Simulation summary

formula, symmetry, case, method, result
tetragonal Ag2ZnSiTe4, "I-4, #82", -, "AMSET without the carriers' screening of phonons (r2SCAN's bands fitted to HSE06's, with spin-orbit coupling)", "μn at 300 K from AMSET 789 cm²/Vs; AMSET-calculated power factor (PF) at 300 K, maximised over electron concentration 8.2 μW/(cm K²); S (AMSET, ne = 10¹⁹ cm⁻³, T = 300 K) -135 uV/K; ZT at optimal n-type doping (T = 300 K, assumed κL) 0.17; AMSET-calculated n-type mobility at 300 K along the axis with the second-highest mobility 746 cm²/Vs; inverse electron lifetime due to polar phonons in the impurity-free crystal at 300 K 12.9 per ps"
cubic Tb4CoAg, "F-43m, #216", "(331) face, no spin", DFT-r2SCAN, surface energy 1.13 J/m²
trigonal zinc tin nitride, "P3m1, #156", temperature: 300, DFT-r2SCAN, c-axis lattice thermal conductivity at 300 K from the Boltzmann transport equation with r2SCAN 8.18 W/mK
orthorhombic cadmium diarsenide, "Pna2_1, #33", -, r2SCAN+rVV10, volume per atom 27.0 Å^3/atom